Calculated properties

| crystal | system | theory | remark | result |
|---|---|---|---|---|
| normal near-interface Si-O bond in the o-Hf0.5Zr0.5O2(100) on a-SiO2 system | 0.6 Å into the amorphous SiO2 from interface 1, total charge 0, reaction: among the atoms of Si-O + NH3, a step that breaks Hf-O, Hf-O and N-H and forms Hf-O and O-H | r2SCAN + transition-state theory with a kT/h prefactor | one path at one site in one model; a more direct path may be much lower; not checked against measurements | log₁₀ of the forward reaction rate (s⁻¹) including zero-point energy at 125 °C -20.7; log₁₀ of the forward reaction rate (s⁻¹) including zero-point energy at 400 °C -6.7; log10 of the ZPE-corrected reverse rate constant in s⁻¹ at 125 °C 10.1; log10 of the ZPE-corrected reverse rate constant in s⁻¹ at 400 °C 11.5 |
| Ge dangling-bond defect (three Si nearest neighbors) near the interface of SiO2 with (001)-oriented relaxed Si0.75Ge0.25 | 0.5 Å into the Si0.75Ge0.25 from interface 2, total charge 0, reaction: Ge-H → bare Ge + H in a nearby bond | RPBE + transition-state theory with a kT/h prefactor | one path at one site in one model; more than one step, with one saddle converged; the same calculation in HSE06 missed its lab check | log₁₀ of the forward reaction rate (s⁻¹) including zero-point energy at 125 °C -11.6; log₁₀ of the forward reaction rate (s⁻¹) including zero-point energy at 400 °C -1.4 |
| interface of SiO2 on Si0.5Ge0.5(001) (strained to match Si) with a nearby Si dangling bond whose three back bonds go to Ge, O and Si | 0.7 Å into the Si0.5Ge0.5 from interface 2, total charge 0, reaction: Si-H + H2O → Si-OH + H2 | RPBE + transition-state theory with a kT/h prefactor | one path at one site in one model; an end point may not be fully relaxed; not checked against measurements | log₁₀ of the forward reaction rate (s⁻¹) including zero-point energy at 125 °C -4.9; log₁₀ of the forward reaction rate (s⁻¹) including zero-point energy at 400 °C 2.6; log10 of the ZPE-corrected reverse rate constant in s⁻¹ at 125 °C -4.2; log10 of the ZPE-corrected reverse rate constant in s⁻¹ at 400 °C 3.0 |
| Si(001)/SiO2 system | Si dangling bond (backed by three Si, a centre of the Pb family) near the interface, 0.9 Å into the Si from interface 1, total charge 0, reaction: Si-H + H′2 → Si-H′ + HH′ | RPBE + transition-state theory with a kT/h prefactor | one path at one site in one model; the same calculation in HSE06 missed its lab check | log₁₀ of the forward reaction rate (s⁻¹) including zero-point energy at 125 °C -19.1; log₁₀ of the forward reaction rate (s⁻¹) including zero-point energy at 400 °C -5.8; log10 of the ZPE-corrected reverse rate constant in s⁻¹ at 125 °C -16.7; log10 of the ZPE-corrected reverse rate constant in s⁻¹ at 400 °C -4.3 |
| near-interface Si dangling bond with three C back-bonds at nitrided SiO2 on polar-face 4H-SiC | 0.7 Å into the 4H-SiC from interface 1, the Si face, (0001), of 4H-SiC against nitrided SiO2, total charge 0, reaction: Si• + HCl → Si-Cl + H | LC-ωPBE + transition-state theory with a kT/h prefactor | one path at one site in one model; not checked against measurements | log₁₀ of the forward reaction rate (s⁻¹) including zero-point energy at 125 °C 10.3; log₁₀ of the forward reaction rate (s⁻¹) including zero-point energy at 400 °C 11.6; log10 of the ZPE-corrected reverse rate constant in s⁻¹ at 125 °C 0.3; log10 of the ZPE-corrected reverse rate constant in s⁻¹ at 400 °C 5.7 |
| arsenic dangling bond backed by two gallium atoms in the vicinity of the interface of Al2O3 with arsenic-terminated GaAs(001) | 0.7 Å into the GaAs from interface 1, the upper As-terminated (001) face of GaAs against Al2O3, total charge 0, reaction: among the atoms of As• + NH3, a step that breaks As-As, Al-N and N-H and forms As-N, As-H and Al-N | HISS + transition-state theory with a kT/h prefactor | one path at one site in one model; a more direct path may be much lower; the dangling bond's spin starts on another atom; more than one step, with one saddle converged; not checked against measurements | log₁₀ of the forward reaction rate (s⁻¹) including zero-point energy at 125 °C -21.2; log₁₀ of the forward reaction rate (s⁻¹) including zero-point energy at 400 °C -7.0; log10 of the ZPE-corrected reverse rate constant in s⁻¹ at 125 °C -12.6; log10 of the ZPE-corrected reverse rate constant in s⁻¹ at 400 °C -1.9 |
| a Ga dangling bond (backed by three N) near the interface of SiO2 on the polar faces of GaN | 0.7 Å into the GaN from interface 1, the Ga face, (0001), of GaN against SiO2, total charge 0, reaction: Ga• + H2S → Ga-SH + H | r2SCAN + transition-state theory with a kT/h prefactor | one path at one site in one model; a route with other bond changes is lower; the released atom ends up bonded, not free; more than one step, with one saddle converged; not checked against measurements | log₁₀ of the forward reaction rate (s⁻¹) including zero-point energy at 125 °C -5.9; log₁₀ of the forward reaction rate (s⁻¹) including zero-point energy at 400 °C 2.0; log10 of the ZPE-corrected reverse rate constant in s⁻¹ at 125 °C 4.1; log10 of the ZPE-corrected reverse rate constant in s⁻¹ at 400 °C 7.9 |
| a regular Si-N bond near the interface of Si3N4 on the polar faces of Al0.25Ga0.75N | 1.1 Å into the amorphous Si3N4 from interface 2, the N face, (000-1), of Al0.25Ga0.75N against Si3N4, total charge 0, reaction: Si-N + H2O → Si-OH + H-N | HSE06 + transition-state theory with a kT/h prefactor | one path at one site in one model; the bonds that change differ from those named; an end point may not be fully relaxed; may include a change elsewhere in the stack; more than one step, with one saddle converged; not checked against measurements | log₁₀ of the forward reaction rate (s⁻¹) including zero-point energy at 125 °C -10.3; log₁₀ of the forward reaction rate (s⁻¹) including zero-point energy at 400 °C -0.6 |
| Si DB backed by three Si atoms near the Si(001)/Al2O3 interface | 0.5 Å into the Si from interface 2, the lower (001) face of Si against Al2O3, total charge 0, reaction: Si-F + H2O → Si-OH + HF | RPBE + transition-state theory with a kT/h prefactor | one path at one site in one model; not checked against measurements | log₁₀ of the forward reaction rate (s⁻¹) including zero-point energy at 125 °C -0.3; log₁₀ of the forward reaction rate (s⁻¹) including zero-point energy at 400 °C 5.3; log10 of the ZPE-corrected reverse rate constant in s⁻¹ at 125 °C 2.5; log10 of the ZPE-corrected reverse rate constant in s⁻¹ at 400 °C 7.0 |
| pristine Si-O bond near the interface of non-crystalline SiO2 on β-Ga2O3(-201) | 1.7 Å into the amorphous SiO2 from interface 1, total charge 0, reaction: Si-O + H2 → Si-H + H-O | RPBE + transition-state theory with a kT/h prefactor | one path at one site in one model; the bonds that change differ from those named; an end point may not be fully relaxed; more than one step, with one saddle converged; the reactants have a lower arrangement; not checked against measurements | log₁₀ of the forward reaction rate (s⁻¹) including zero-point energy at 125 °C -0.4; log₁₀ of the forward reaction rate (s⁻¹) including zero-point energy at 400 °C 5.3 |
| an In dangling bond (backed by two As and two O) near the interface of Al2O3 on In-terminated InAs(001) | 1.0 Å into the InAs from interface 1, the upper cation-terminated (001) face of InAs against Al2O3, total charge 0, reaction: In-H → bare In + H in a nearby bond | HISS + transition-state theory with a kT/h prefactor | one path at one site in one model; the bonds that change differ from those named; an end point may not be fully relaxed; more than one step, with one saddle converged; the path dips below its start; HSE06 and r2SCAN have different tops; not checked against measurements | log₁₀ of the forward reaction rate (s⁻¹) including zero-point energy at 125 °C -3.8; log₁₀ of the forward reaction rate (s⁻¹) including zero-point energy at 400 °C 3.2 |